crystal	space group	case	theory	remark	result
Bi2SnZn(110) slab	#122	thickness t = 9.1 Å	HSE12s	-	VBM depth below vacuum 4.5 eV
Mo4V	#166	-	r²SCAN+SOC	-	DOS within ~0.4 eV of E_F 0.523 states/eV per atom
La8AsTe4S3	#166	neutral missing La atom (next to 3 S and 3 Te), 32-atom simulation cell, with respect to the elemental phases	HSE06	doubtful: it includes the strain energy of another functional's geometry	formation energy E_f 2.4 eV
Sc7Te	Cmcm	-	r²SCAN+rVV10	-	DOS within ~0.4 eV of E_F 1.190 states/eV per atom
AgPt2Sc4(10-11) slab	#166	thickness t = 3.9 Å	PBEsol	-	DOS within ~0.2 eV of E_F 0.947 states/eV per atom
MgSn2As2	-	(11-20) film, about 8 Å thick (on the ordered crystal's own axes), with Zn for the outermost Sn	BEEF-vdW	-	electron work function 4.9 eV
SnGe	#115	-	r²SCAN+rVV10	-	DOS within ~0.4 eV of E_F 0.100 states/eV per atom
Zn4Mn3Sc2	#69	-	HSE06	-	ΔE_f 0.4 eV per atom
Y3CBi(10-10) slab	#194	thickness t = 17.5 Å	r2SCAN	-	surface energy 0.5 J/m2
Nb4Mn4Ru4Al3Ga	P-43m	-	PBEsol	-	calculated band gap E_g 0.0 eV
WCrN2(11-20) slab	#160	thickness t = 7.1 Å	PBEsol	not the ground state; doubtful	DOS within ~0.2 eV of E_F 0.576 states/eV per atom; spin polarization near the Fermi level 6.33 %; maximum spin magnetic moment on a single atom 1.909 Bohr magnetons
MgLu2TiO6	P21/c	(010) surface, 5.5 Å film	r2SCAN	-	VBM depth below vacuum 6.0 eV